Calculated properties

When CoF2 in Fm-3m is calculated with r²SCAN+U, the distance to the next valence band of its spin is 0.00 eV. We ran r²SCAN+U on NiGa2O4 in R3m, no. 160 and found that its distance to the next valence band of its spin is 0.19 eV. We ran DFT-r2SCAN on YbSbO3 in R-3 and found that its distance to the next valence band of its spin is 0.05 eV. We ran r²SCAN+rVV10 on Rb3Y2PuTe6 in C2/m, no. 12 and found that its distance to the next valence band of its spin is 0.02 eV.